First-principles data

1. BaZnMo2O8 (space group P-3m1), (01-12) face, terminated by 2 O, with O beneath: r2SCAN occupied surface-state energy referenced to the valence band top 0.38 eV, tensile surface stress τ averaged over in-plane directions 0.6 N/m
2. ZnAl2Te4 (space group I-4), interstitial Al: r2SCAN+rVV10 with HSE06 band edges no. of unpaired electrons for defect charge +3 0.00, no. of unpaired electrons for defect charge +1 0.00, no. of unpaired electrons for defect charge 0 1, no. of unpaired electrons for defect charge -1 0.00
3. α-SrSiO3, native oxygen interstitial (O_i): r2SCAN with HSE06 band edges no. of unpaired electrons for defect charge +1 1, no. of unpaired electrons for defect charge 0 0.00, no. of unpaired electrons for defect charge -1 1, no. of unpaired electrons for defect charge -2 0.00
4. CuPt-ordered Ga2AsP (space group R3m), O on P's site: HSE06 (remark: further charges may be stable) ε(1+/1-) − Ev 1.02 eV, Ec − ε(1+/1-) 0.83 eV